DFT (r2SCAN) predicts that LaYCu2O2S2 (P4mm) has a field gradient Vzz (La) of 2.90 ×10²¹ V/m², a field gradient's asymmetry (La) of 0.00, a quadrupole coupling size (La) of 14.4 MHz, a highest NQR line (La) of 3.09 MHz, a field gradient Vzz (Y) of 8.61 ×10²¹ V/m² and a field gradient's asymmetry (Y) of 0.00.